PBEsol predicts that Pd4In3Sn2 in C2/m has a ΔE<sub>f</sub> of -0.4 eV atom⁻¹. TM gives orthorhombic Sc<sub>4</sub>P<sub>3</sub>S in Cmmm, orthorhombic (+1.6% biaxial strain in the (100) plane, other dimensions held) a density of states within about 0.2 eV of the Fermi energy of 0.227 states/eV per atom.